DFT results

Formula & Symmetry & Theory & Bulk modulus [GPa] \\
\hline
BaAu$_{6}$In$_{4}$ & P-6, No. 174 & r2SCAN meta-GGA & 76 \\